DFT results

| Compound | Case | Functional | Remark | Segregation energy from a substitutional site in bulk Mo (negative if bound) [eV] |
|---|---|---|---|---|
| Mn at the Σ7 (321)[-111] STGB of bcc Mo | solute swapped for a Mo atom 0.8 Å from the plane of the boundary, one per 0.93 nm² of boundary area | r2SCAN meta-GGA | this method missed its lab check | -0.15 |